[DFT-r2SCAN] PtCu₄Ga intermetallic (P3̄m1, #164): reflectance (450 nm) = 49 %, reflectance (550 nm) = 59 %, reflectance (633 nm) = 70 %, reflectance (650 nm) = 72 %
[r2SCAN with spin–orbit coupling] Rb3SbSe4 (Pnma): valence spin splitting = 0.00 meV, valence spin splitting coefficient α = 0.00 eV Å, conduction spin splitting = 0.00 meV, conduction spin splitting coefficient α = 0.00 eV Å
[r2SCAN+rVV10 shifted to the HSE06 gap] K₃Ce₂TiS₆ (potassium cerium titanium sulfide) (C2/m, #12): refractive index at long wavelengths = 2.13, electronic permittivity = 4.56, refractive index at 589 nm = 2.30, birefringence at long wavelengths = 0.169, birefringence at 589 nm = 0.348, onset of direct absorption at 1 per μm = 2.26 eV
[r2SCAN+rVV10] Sn₃Se₄ (tin selenide) (C2/m, #12): states at the Fermi level per eV per atom of its element (Sn 5s) = 0.25, states at the Fermi level per eV per atom of its element (Sn 5p) = 0.079, states at the Fermi level per eV per atom of its element (Se 4p) = 0.36
[DFT-r2SCAN] LaYCo₂Ge₄ (lanthanum yttrium cobalt germanide) (Amm2, #38) (remark: metallic, and in good metals electrons carry most of the heat): bulk over shear modulus = 2.06, longitudinal sound speed = 4.86 km/s, transverse sound speed = 2.64 km/s, mean sound speed = 2.94 km/s, Debye temperature = 332 K, minimum lattice thermal conductivity = 0.81 W/(m K)
[r2SCAN+rVV10] YbSc₂Bi intermetallic (Cmcm, #63): resistivity times mean free path along worst axis = 172 ×10⁻¹⁶ Ω m²
[r2SCAN shifted to the HSE06 gap] Cs₂Tl₂CdF₆ (cesium thallium cadmium fluoride) (C2/m, #12): onset of direct absorption at 1 per μm = 5.12 eV, calculated onset above band gap = 0.19 eV, onset of direct absorption at 10 per μm = 5.34 eV, direct absorption at 589 nm = 0.00 per μm, efficiency of an ideal solar cell 0.5 μm thick by direct absorption = 0.0 %
[DFT-r2SCAN] AgInGa₁₁ intermetallic (C2/m, #12): calculated band gap = 0.00 eV
[r2SCAN+U] ZnCo₂F₆ (zinc cobalt fluoride) (P3̄1m, #162): quadrupole coupling size (Co) = 99.4 MHz, highest NQR line (Co) = 21.3 MHz, field gradient Vzz (F) = -8.19 ×10²¹ V/m², field gradient's asymmetry (F) = 0.74
[DFT-r2SCAN] GdCrOS₂ (C2/m, #12), gadolinium-155 Mössbauer spectra: isomer shift against a source in SmPd3 (Gd) = 0.56 mm/s, quadrupole coupling (Gd) = 8.24 mm/s, field gradient Vzz (Gd) = 18.7 ×10²¹ V/m², field gradient's asymmetry (Gd) = 0.25
[r2SCAN+rVV10 shifted to the HSE06 gap] Al₂Se₂BrCl (Cm, #8): refractive index at long wavelengths = 2.02, electronic permittivity = 4.08, refractive index at 589 nm = 2.08, birefringence at long wavelengths = 0.070, birefringence at 589 nm = 0.083, Abbe number = 25
[r2SCAN+U] K₂CdNp₃O₁₂ (potassium cadmium neptunium oxide) (P1̄, #2): volume = 18.9 Å³/atom
[DFT-r2SCAN] Nb2V3Si (P63/mmc): states at the Fermi level per eV per atom of its element (Nb 4d) = 0.65, states at the Fermi level per eV per atom of its element (V 3d) = 0.93, states at the Fermi level per eV per atom of its element (Si 3p) = 0.20
[r2SCAN+rVV10] TlMnGeSe₃ (P2₁/m, #11): sizes of spin moments (with spin-orbit coupling, Mn) = 3.94 μB
[DFT-r2SCAN] Ni₈RhS₈ (nickel rhodium sulfide) (Fm3̄m, #225): mean Bader basin volume (Ni) = 11.0 Å³, mean Bader basin volume (Rh) = 15.1 Å³, mean Bader basin volume (S) = 18.3 Å³
[DFT-r2SCAN] Ti4SbN2S (P-6m2): states at the Fermi level per eV per atom of its element (Ti 3d) = 0.76, states at the Fermi level per eV per atom of its element (Sb 5s) = 0.013, states at the Fermi level per eV per atom of its element (Sb 5p) = 0.38, states at the Fermi level per eV per atom of its element (N 2p) = 0.061, states at the Fermi level per eV per atom of its element (S 3p) = 0.083
[DFT-HSE06] CaTiN₂ (calcium titanium nitride) (Pna2₁, #33): calculated band gap = 3.10 eV
[DFT-r2SCAN] Mg2CoPd9 (P4/mmm): nearest neighbours (Co–Pd) = 2.71 Å, nearest neighbours (Pd–Pd) = 2.71 Å, nearest neighbours (Mg–Pd) = 2.76 Å
[r2SCAN+rVV10] Tl3Cd2NpSe6 (C2/m): nearest neighbours (Np–Se) = 2.77 Å, nearest neighbours (Cd–Se) = 2.83 Å, nearest neighbours (Tl–Se) = 3.20 Å
[r2SCAN+rVV10 shifted to the HSE06 gap] C6H10O2S (Pnma): refractive index at long wavelengths = 1.66, electronic permittivity = 2.74, refractive index at 589 nm = 1.67, birefringence at long wavelengths = 0.081, birefringence at 589 nm = 0.092, Abbe number = 48
[DFT-r2SCAN] ScPt₂Ga intermetallic (I4/mmm, #139): field gradient Vzz (Sc) = -1.37 ×10²¹ V/m², field gradient's asymmetry (Sc) = 0.00, quadrupole coupling size (Sc) = 7.27 MHz, highest NQR line (Sc) = 1.56 MHz, field gradient Vzz (Ga) = 1.62 ×10²¹ V/m², field gradient's asymmetry (Ga) = 0.00
[DFT-r2SCAN] BaCuAl₆ intermetallic (P4/mmm, #123) (remark: metallic, and in good metals electrons carry most of the heat): electronic thermal conductivity by Wiedemann Franz at 300 K = 42 W/(m K), bulk over shear modulus = 1.45, longitudinal sound speed = 5.88 km/s, transverse sound speed = 3.53 km/s, mean sound speed = 3.90 km/s, Debye temperature = 426 K, minimum lattice thermal conductivity = 0.97 W/(m K)
[DFT-r2SCAN] TiW2Si6 (C222): states at the Fermi level = 0.32 per eV per atom
[DFT-r2SCAN] HfTi₄Ir intermetallic (C2/m, #12): elastic constant (C11) = 253 GPa, elastic constant (C12) = 89.1 GPa, elastic constant (C13) = 86.0 GPa, elastic constant (C22) = 228 GPa, elastic constant (C23) = 108 GPa, elastic constant (C33) = 227 GPa
[r2SCAN+U shifted to the HSE06 gap] BaCeO₂Cl (P4mm, #99): refractive index at long wavelengths = 1.77, electronic permittivity = 3.14, refractive index at 589 nm = 1.81, birefringence at long wavelengths = 0.056, birefringence at 589 nm = 0.067, onset of direct absorption at 1 per μm = 2.99 eV
[DFT-r2SCAN] Ca₆IrZn intermetallic (Amm2, #38): formation energy = -0.22 eV/atom
[DFT-r2SCAN] Y₂MgRhO₆ (yttrium magnesium rhodium oxide) (P2₁/c, #14): elastic constant (C11) = 267 GPa, elastic constant (C12) = 152 GPa, elastic constant (C13) = 107 GPa, elastic constant (C22) = 309 GPa, elastic constant (C23) = 128 GPa, elastic constant (C33) = 274 GPa
[r2SCAN+rVV10] Rb₂PbUTe₄ (rubidium lead uranium telluride) (P2/m, #10): sizes of spin moments (with spin-orbit coupling, U) = 2.04 μB
[DFT-r2SCAN] Ti₂CrB₆ (titanium chromium boride) (P6/mmm, #191): site moments (Cr) = 2.00 μB
[r2SCAN+U] Mg3Fe3(AsO4)4 (P21/c): volume = 12.4 Å³/atom
[DFT-r2SCAN] Ba₂EuMoO₆ (barium europium molybdenum oxide) (Fm3̄m, #225): magnetic moment = 0.70 μB/atom
[r2SCAN+U+rVV10] Tl₂Mn₂Br₇ (thallium manganese bromide) (P1̄, #2): volume = 30.6 Å³/atom